DFT results

| compound | space group | method | CIE L* | a* | colour coordinate b* | C*_ab |
|---|---|---|---|---|---|---|
| Ta3GeC | Cmcm | r2SCAN meta-GGA | 77 | 3 | 3 | 4 |
| Sr4Pd | I4/mmm | r²SCAN+rVV10 | 85 | -4 | 14 | 15 |
| Ca2MgSn5 | Pbam | r2SCAN meta-GGA | 91 | 0.00 | 3 | 3 |
| Ni2AuSi4 | R-3m | r2SCAN meta-GGA | 75 | 0.00 | -1 | 1 |
| ErNiC2 | Amm2 | r2SCAN meta-GGA | 70 | 2 | 10 | 10 |
| Y4GeAs3 | Pm-3m | r2SCAN meta-GGA | 63 | 1 | 1 | 2 |
| Sr3Ga4Al2 | P-6m2 | r2SCAN meta-GGA | 69 | 16 | 1 | 16 |
| Hf2ZrCo | Pnma | r2SCAN meta-GGA | 79 | 0.00 | 1 | 1 |
| Ca2CuAu3Ga4 | P-4m2 | r2SCAN meta-GGA | 87 | -3 | 6 | 6 |
| MgIn2Ga3 | C2/c | r2SCAN meta-GGA | 95 | 0.00 | -1 | 1 |
| MgIr2Ge2 | P4/nmm | r2SCAN meta-GGA | 78 | 0.00 | -1 | 1 |
| Ti2V5Mo4 | C2/m | r2SCAN meta-GGA | 82 | 0.00 | 4 | 4 |